At the r²SCAN level, a chlorine substitutional on phosphorus in ordered Ga₀.₂₅Al₀.₇₅P (space group P4̄3m, no. 215) (atomically ordered alloy) shows a Bader charge of the Cl atom (defect charge +2) of -0.90 e, a Bader charge of the Cl atom (defect charge +1) of -0.93 e and a Bader charge of the Cl atom (defect charge 0) of -0.95 e.